Calculated properties

## wolframite-type MgO₄W (P2/c, no. 13), +1.5% uniaxial strain along [100]
PBEsol results
longest W–neighbour distance in the first coordination sphere: 2.123 Å
mean ε_trans: -0.441 %

## orthorhombic MnO₈Rh₂W (Cmmm, no. 65)
r2SCAN results
longest W–neighbour distance in the first coordination sphere: 1.934 Å

## orthorhombic Se₈TaW₃ (Pmm2, no. 25), +0.8% biaxial strain in the (010) plane
r²SCAN+D3(BJ) results
longest W–neighbour distance in the first coordination sphere: 2.546 Å
strain component in the direction normal to (010): -0.332 %

## monoclinic Nb₃S₇TeW (Pm, no. 6), -1.2% biaxial strain in the (001) plane
r²SCAN+rVV10 results
longest W–neighbour distance in the first coordination sphere: 2.416 Å
strain component in the direction normal to (001): 0.335 %

## WGeO4 (Pnna), +2% biaxial strain in the (001) plane
r2SCAN results
longest W–neighbour distance in the first coordination sphere: 2.104 Å
strain component in the direction normal to (001): -1.313 %

## monoclinic Ta₆W (C2/m, no. 12), +3% biaxial strain in the (010) plane
r2SCAN results
longest W–neighbour distance in the first coordination sphere: 2.814 Å
strain component in the direction normal to (010): -3.333 %

## orthorhombic PtRu₂W (Amm2, no. 38), -2% biaxial strain in the (001) plane
r2SCAN results
longest W–neighbour distance in the first coordination sphere: 2.962 Å
strain component in the direction normal to (001): 2.018 %

## monoclinic Ta₅W₂ (C2/m, no. 12), -1% biaxial strain in the (001) plane
r2SCAN results
longest W–neighbour distance in the first coordination sphere: 2.815 Å
strain component in the direction normal to (001): 0.943 %